r²SCAN+rVV10 gives a full inhibitor layer of (dimethylamino)trimethylsilane (bound by SiMe3(NMe2) + H* → SiC3H9* + C2H7N) on hydroxylated monoclinic HfO2(-111), with 2.3 terminal OH and 2.3 bridging OH per nm² (1.31 nm² cell, 3.1 molecules per nm²) (remark: this method missed its lab check on layers' densities and losses) a mean reaction energy per molecule of -1.02 eV.